At the HISS level, LiTcO4·3H2O [P6_3mc] shows a band gap calculated with HISS of 5.66 eV and a calculated HISS minimum direct gap minus fundamental gap of 0.03 eV. According to HISS, SnSiTe3 [P-31m] has a band gap calculated with HISS of 0.00 eV.